Simulation summary

When the reaction Se-Se + H2S → Se-SH + H-Se of one molecule with one Se-Se bond in a-GeSe2 (representative site, Se–Se bond 2.35 Å, attacked Se bound to 1 Se and 1 Ge, leaving Se bound to 1 Se and 1 Ge at 94° to the bond) is calculated with r²SCAN on r²SCAN+rVV10 geometries (remark: the same calculation in r2SCAN+rVV10 missed its lab check on reaction energies; a learned potential made the glass), the Δ_rE relative to the infinitely separated molecule and glass, negative if exoergic is 0.40 eV.
When a neutral Sn atom on Ga's site in (2×2) reconstruction of clean GaAs(111)A (1.66 nm² surface cell) is calculated with HSE06-D3(BJ)//r²SCAN+rVV10 (remark: r2SCAN+rVV10 missed its lab check), the segregation energy from the fifth atomic layer to the top atomic layer (negative if favourable) is -0.46 eV and the relative energy of the impurity in the third vs. the fifth atomic layer (negative if the third is more stable) is -0.21 eV.
When an added Be atom in a-Ti35Al15N50 (inserted into the largest voids, then relaxed, average over sites) is calculated with PBEsol on r²SCAN geometries (remark: the same calculation in r2SCAN missed its lab check; a learned potential made the glass; the glass settled further at some sites; other atoms move most in some hops; single hops understate the barrier to diffusion), the minimum migration energy for one hop is 0.78 eV and the E_sol at the TS of the minimum-barrier hop (vs. bulk Be) is 0.54 eV.
We ran r²SCAN ΔSCF on r²SCAN+rVV10 geometries on a C atom (bonded to 3 H and Al; C-Al 1.97 Å) of intact adsorbed AlMe2Cl on clean GaAs(110) (at a coverage of 0.74/nm²) (remark: not checked against measurements) and found that its C 1s core-level shift with respect to C bound to 3 H and Al in gaseous dimethylaluminum chloride is -1.74 eV, its ΔE_i of the C 1s level w.r.t. C bonded to 3 H and Al in gaseous AlMe2Cl is 0.26 eV and its C 1s core-level shift, final-state (screening) term, referenced to C bound to 3 H and Al in gaseous Al(CH3)2Cl is -2.00 eV.
When [Mn(C6H4O2)(OH)(H2O)2]⁻(aq) (distorted trigonal bipyramidal, sextet, ligand bound by 2 phenolic O; ligand, in any protonation state: catecholate) is calculated with ωB97M-V/SMD//B3LYP-D4 with no outer waters, the lowest Wiberg bond order from Mn to the ligand's phenolic O is 0.23, the highest Wiberg bond order from Mn to the ligand's phenolic O is 0.24, the Mn-OH bond order (Wiberg) is 0.32, the smallest WBI between Mn and a coordinated water molecule is 0.11 and the largest Mn–water Wiberg bond order is 0.13.
We ran DFT-r2SCAN on an O atom (of a hydroxyl; neighbours Zn at 2.03 Å (which has 5 O), Zn at 2.20 Å (4 O), In at 2.28 Å (5 O); H at 0.968 Å; 0.97 Å from the defect) at interstitial H (charge +1; as a hydroxyl; nearest metals Zn at 2.5 Å, Zn at 2.6 Å, In at 2.8 Å, In at 2.8 Å and In at 3.2 Å) in amorphous oxide with a metal composition of In:Ga:Zn = 2:1:2 (remark: not checked against measurements; a learned potential made the glass; includes a lasting rearrangement of the glass; without the cell's charged background, about 0.2 eV higher per unit of positive charge; with the core hole its sign may differ) and found that its initial-state O 1s core-level binding energy shift relative to the O average in the defect-free film is 0.55 eV and its change in the atom's initial-state O 1s binding energy on introducing the defect is 0.73 eV.
When zirconium(IV) oxide (P21/c) (baddeleyite, a < b < c, β = 99°, uniaxial tensile stress along [001]) is calculated with RPBE (remark: not checked against measurements; the functionals may not fail in the same way), the ε_eng at peak tensile stress is 4.7 %.
We ran r²SCAN molecular dynamics on one impact of a neutral 25 eV Ar atom on HfO2(-111) (monoclinic, fluorinated, 18.3 F/nm²) (incident along the normal, on a line that passes 1.88 Å from F 1.8 Å above the top and 1.18 Å from F 1.2 Å above the top, slab at 0 K) (remark: not checked against measurements; one trajectory, not a mean) and found that its exit angle of the scattered Ar from the surface normal is 16 degrees and its total scattering angle of reflected Ar with respect to the incident beam direction is 164 degrees.
We ran r²SCAN+rVV10 on a short-circuited thin-film capacitor of (001)-oriented P4mm PbZr0.5Ti0.5O3 contacted by the LaO planes of two LaNiO3(001) electrodes (17 cation planes thick, ending in (Zr,Ti)O2, ordered alloy, cubic perovskite LaNiO3 strained to fit the film, abrupt single-domain model, planes counted from the interface that the polarization points away from) (remark: not checked against measurements; the electrode is strained by up to 5.1%) and found that its out-of-plane polar displacement of cations relative to anions in cation layer 7 is 0.29 Å, its out-of-plane polar displacement of cations relative to anions in cation layer 8 is 0.38 Å, its out-of-plane polar displacement of cations relative to anions in cation layer 9 is 0.28 Å, its out-of-plane polar displacement of cations relative to anions in cation layer 10 is 0.38 Å, its out-of-plane polar displacement of cations relative to anions in cation layer 11 is 0.29 Å and its out-of-plane polar displacement of cations relative to anions in cation layer 12 is 0.38 Å.
When the formation of Al(CH3CH(CH2)CH3)3Cl* and RuCl3* from Al(CH3CH(CH2)CH3)3* and RuCl4* on the Al termination of RuAl(100) is calculated with rev-vdW-DF2 (remark: further bonds break past the saddle), the Ru-Cl bond length in the transition state (breaking bond) is 3.24 Å, the length of the forming Al-Cl bond in the transition state is 4.12 Å, the magnitude of the imaginary frequency at the transition state in the rigid-slab approximation is 75 1/cm, the net Bader charge of the adsorbate at the transition state is -3.71 e and the ZPE(TS) − ZPE(reactant state) is -0.01 eV.
We ran r²SCAN ΔSCF on r²SCAN+rVV10 geometries on an S atom (in C2H5S; bonded to C, and to 2 Y of the surface) of reacted EtSH (split into C2H5S (on Y) and H (on O)) on hydroxylated (111) surface of bixbyite-type Y2O3 with a bridging OH coverage of 3.1 nm⁻² (at a coverage of 0.52/nm²) (remark: not checked against measurements; other products may be lower) and found that its S 2p3/2 binding energy minus that of S attached to H and C in gaseous CH3CH2SH is -3.87 eV, its initial-state part of the S 2p3/2 shift (relative to S bonded to H and C in gaseous EtSH) is -1.85 eV and its final-state (screening) part of the S 2p3/2 shift (relative to S bonded to H and C in gaseous EtSH) is -2.02 eV.
When the splitting of the silicon model compound SiF3-SiH(SiH3)2 at the Si-Si bond by the F⁻ anion in water (3 extra explicit H2O, [etchant] = 1 M, associative pathway) is calculated with ωB97M-V/SMD//B3LYP-D4 (remark: this method missed its lab check; in ωB97M-V/SMD it lies below a neighboring minimum, so is no barrier from that side), the relative Gibbs energy of TS4 (2 H transfers, 25 °C, separated reactants taken as zero) is 4.6 kJ/mol.
We ran r²SCAN+rVV10 on the reaction Si-C + HCl → Si-Cl + H-C of one molecule with one Si-C bond in amorphous SiOC (9 at.% C, no H, modeled as Si42C10O64) (FS, typical bond of 1.89 Å, Si bonded to 3 O and 1 C, leaving C to 4 Si at 107°, 114° and 117° to it) (remark: the glass is a bond-switching model) and found that its attacked-Si Bader charge is 3.16 e, its Bader charge on the leaving C atom is -2.07 e, its partial charge (Bader) on the molecule's Cl is -0.74 e and its Bader charge of the transferred hydrogen is -0.04 e.
When a single W adatom on monolayer WS2 under 1.5% of biaxial tension is calculated with DFT-PBEsol (remark: the same calculation in r2SCAN+rVV10 missed its lab check on barriers; a closer site of lower spin may have been missed; the adatom is metastable, as it's lower once it enters or rearranges the surface), the ΔE_hop, easy direction is 0.627 eV.
We ran r²SCAN on r²SCAN+rVV10 geometries on one Ar atom in amorphous Na2Si2O5 (at one cell's lowest site, centred 3.01 Å from the nearest atom of the undisturbed glass, closest contact Ar to Na 3.04 Å) (remark: not checked against measurements; a learned potential made the glass) and found that its ΔE_sol (free gas → dissolved state, negative if exothermic) is -0.05 eV.
We ran DFT-r2SCAN on an added Rh atom in a-GeSe2 (in the -1 charge state, mean over the most stable site of each cell) (remark: a learned potential made the glass; the guest binds to a flaw of the glass in some cells) and found that its atoms-in-molecules (AIM) charge on Rh is 0.09 e and its net spin moment is 0.0 Bohr magnetons.
We ran r²SCAN on HSE06 geometries on the C-C pair (C_Si–C_Si) in 4H-carborundum (P63mc) (4H polytype, charge +1, spin 1/2, on the quasi-cubic site of Si and the quasi-cubic site of Si, about C1 symmetry, nucleus: C with 1 C at 1.56 Å and 2 Si at 1.90 to 1.91 Å, with the most spin) (remark: in a test radical the isotropic part was over 25% off the all-electron value) and found that its isotropic HFCC for ¹³C is 152 MHz and its ¹³C anisotropic hyperfine parameter b (A∥ = a + 2b) is 64.1 MHz.
We ran DD-r²SCAN + one-dimensional multiphonon theory with HSE06 coupling on Hf substituting for Ga in zincblende gallium monophosphide (F-43m) (spin state with total moment 1 μB for defect charge 0 and 2 μB for defect charge -1) (remark: such values missed their lab check badly, and real capture can be far faster) and found that its electron trapping cross-section at room temperature, direct multiphonon mechanism, trap charge 0 before capture is 1.6e-16 cm².
When a Si atom (bonded to 3 O at 1.58 to 1.69 Å and 1 F at 1.61 Å; bonded to the added F; 0.3 Å into the amorphous SiO2 from the interface) at an O vacancy with added H and F (charge +2; 0.3 Å into the amorphous InGaZnO4 from the interface) in a stack of amorphous SiO2 on amorphous InGaZnO4 is calculated with r²SCAN ΔSCF on HSE06 geometries (remark: atoms' shifts narrowly missed their lab check; one small model of the interface; includes a wider rearrangement of the stack; the frozen core made Si's shifts 12% too large in test molecules), the Si 2p core-level shift with respect to the mean binding energy in the interior of a-SiO2 without the defect is 0.92 eV.
We ran vdW-DF2 on SiF4 adsorbed on bare Ta(110) (coverage 0.81 per nm², intact) (remark: the same calculation in r2SCAN+rVV10 missed its lab check; at best metastable, as a reacted form is lower in r2SCAN+rVV10) and found that its ΔE_ads (negative means binding) is -0.36 eV.
When Al on In's site next to Zn on In's site in bixbyite In2O3 (Ia-3) (charge 0, spin 1/2, on the In site with 6 O at a mean 2.18 Å and the In site with 6 O at a mean 2.19 Å, about C1 symmetry, nucleus: In with 6 O at 2.13 to 2.35 Å, 2.35 Å from the atom with the most spin) is calculated with PBEsol on HSE06 geometries (remark: a lower, rearranged state exists), the quadrupolar coupling constant C_Q of ¹¹⁵In is 163 MHz and the atomic spin population (Voronoi partitioning) is -0.004 electrons.
We ran HSE06 ΔSCF on a Ge atom (bonded to 3 Si at 2.42 to 2.59 Å and 1 Ge at 2.43 Å; 3.6 Å from the defect's centre; 6.5 Å into the Si0.75Ge0.25 from the other interface) at a Si vacancy (charge -1; spin moment 1 μB; 8.9 Å into the Si0.75Ge0.25 from the interface) in a stack of SiO2 on Si0.75Ge0.25(001) strained to Si (remark: atoms' shifts narrowly missed their lab check; one small model of the interface; the alloy is an ordered stand-in; the mean of any spin-split line) and found that its E_B(Ge 2p, with defect) − E_B(Ge 2p, same atom without defect) is -0.53 eV.
When the silicon nitride wet-etch step in which H2O cleaves the Si-N bond of the model cluster Si(NH2)2(OH)-NHSiH3 in aqueous solution (associative route in pure H₂O, 2 explicit waters in addition to the reactants) is calculated with ωB97M-V/C-PCM//B3LYP-D4 (remark: this method missed its lab check; in ωB97M-V/SMD it lies below a neighboring minimum, so is no barrier from that side), the ΔG‡ for H transfer via TS3 measured from the separated reactants at 25 °C is 41.6 kJ/mol.
When Mo(CO)6 on Si-CH3-terminated α-cristobalite SiO2(101) (4.9 Si-CH3 per nm²) (molecular adsorption, coverage 0.61 nm⁻²) is calculated with RPA+rSE@PBEsol//r²SCAN+rVV10 (remark: not checked against measurements), the ΔE_ads (negative means binding) is -0.37 eV.